Simulation summary

the gas-phase dissociative electron attachment e⁻ + BCl(NMe3) → BCl⁻ + NMe3; ωB97M-V//ωB97X-D3(BJ) (remark: not checked against measurements); 0 K thermochemical threshold energy: 0.64 eV
C-type dysprosium(III) oxide, F interstitial defect ($\mathrm{F_{i}}$), Δμ$_{i}$ = 0 for all elements, relative to the elemental phases; r²SCAN with HSE06 band edges (remark: a lower state may be missing; the guest's 4f shell is frozen; not checked against measurements); defect formation energy with E$_{F}$ halfway between the VBM and CBM: -3.54 eV; q minimizing the formation energy E$_{f}$(q) at E$_{F}$ = E$_{g}$/2 above the VBM: -1 e
near-interfacial V_O defect with one N atom added, a-Al$_{2}$O$_{3}$ on a-InGa$_{3}$Zn$_{2}$O$_{8}$, depth in a-Al$_{2}$O$_{3}$ = 0.4 Å, relative to interface 2; HISS (remark: one site in one model; includes a wider rearrangement of the stack; a lower structure may be missing; not checked against measurements); energy gain on capture of a free N atom (positive if bound) without change of the charge state +2: 2.96 eV; N binding energy with E$_{F}$ at the conduction band edge of a-InGa$_{3}$Zn$_{2}$O$_{8}$ (free-atom reference, positive = bound): 5.22 eV
amorphous indium gallium zinc oxide with an atomic ratio of In:Ga:Zn = 3:1:2, Ga atom (bonded to 5 O at 1.83 to 2.25 Å), quenched sample no. 7, free of defects; HSE06 on r²SCAN geometries (remark: such values missed their lab check; a learned potential made the glass); ⁷¹Ga quadrupolar coupling constant C_Q: -24.5 MHz
gas-phase reaction TaEt5 + H2O → TaEt4(OH) + C2H6; ωB97M-V//PBE0-D3(BJ) (remark: not checked against measurements); ΔH_298K for the reaction: -172.0 kJ/mol; reaction Gibbs free energy at 298 K and 1 bar: -182 kJ/mol; reaction Gibbs free energy at 500 K and 1 bar: -186 kJ/mol; reaction Gibbs free energy at 700 K and 1 bar: -189 kJ/mol
cubic indium(III) phosphide (F-43m), substitutional Y on the In site at the (111) intrinsic stacking fault, defect charge 0, its bulk site taken as zero; PBEsol on rescaled r²SCAN geometries (VASP) (remark: not checked against measurements); site energy at 0.4 Å from the fault center toward the cation face (hexagonal stacking): -0.097 eV; relative energy of the site in a hexagonally stacked layer 3.0 Å from the fault centre towards the anion-terminated face: -0.056 eV
dication [Co(NH$_{3}$)$_{4}$(OH)(H$_{2}$O)]²⁺ in water, six-coordinate octahedral, total spin 0; ωB97M-V/SMD//B3LYP-D4 with no outer waters; IAO-derived charge on the cobalt atom: 1.36 e; mean IAO charge per ammine ligand: 0.27 e; OH2 ligand group charge from intrinsic atomic orbital analysis: 0.16 e; hydroxide ligand IAO charge: -0.62 e; highest IAO charge on any H atom: 0.441 e
ionizing collision of an electron with a free PbI$_{2}$ molecule producing PbI + I⁺ + 2e; PBE0-D3(BJ)//ωB97X-D3(BJ) (remark: not checked against measurements); 0 K thermochemical threshold energy: 12.72 eV
gaseous FeH2⁻, anion of: iron dihydride; ωB97M-V//ωB97X-D3(BJ); ground-state 2S + 1 value: 4
α-quartz SiO$_{2}$(0001) slab with a geminal hydroxyl coverage of 9.7 OH/nm², ordered monolayer of the aminosilane C14H16F17NSi (O-H* + R-SiMe2(NMe2) → O-SiMe2R* + HNMe2, R = 1H,1H,2H,2H-perfluorodecyl), 3.25 molecules/nm², 2 per cell; rev-vdW-DF2; n(gauche) for the tail bonds: 0 per cell; average number of bonds to the surface: 1 per molecule; mean d(Si_mol–O_surf): 1.69 Å
hydroxylated monoclinic HfO$_{2}$(-111) slab carrying 2.3 bridging and 2.3 terminal OH groups per square nanometer, band of the bend of OH bonded to two Hf (the highest in wavenumber of 5 such; one mode per cell) at the reacting site after the step O-H* + HfI4 → O-HfI3* + HI, 1.3 nm² per periodic cell; rev-vdW-DF2 (remark: such values missed their lab check in r2SCAN+rVV10; the product may have lower forms); harm. freq.: 1096 1/cm
CH$_{2}$NH(ads) → CHNH(ads) + H(ads) on Si-terminated NiSi$_{2}$(111); optB88-vdW//rev-vdW-DF2 (remark: the same calculation in rev-vdW-DF2 missed its lab check); E$_{TS}$ − E$_{IS}$, with the adsorbed reactant as initial state: 0.94 eV; E$_{a}$,app (from the gas-phase reactant): -0.51 eV